First-principles data

Q: What does r2SCAN meta-GGA give for the Ni<sub>12</sub>Cu<sub>2</sub>Al<sub>13</sub>Ge<sub>2</sub>(0001) surface [P-3m1] (ISPIN = 1)?
A: The vacuum work function is 4.9 eV.

Task: estimate the HSE06 hybrid DFT result for NaLaCuWO<sub>6</sub> [P2<sub>1</sub>/m].
Answer: largest atom-resolved magnetic moment 0.77 μB, saturation magnetic polarisation J<sub>s</sub> 0.00 T and energy of the lowest non-ferromagnetic order relative to the ferromagnetic state -3.8 meV per magnetic atom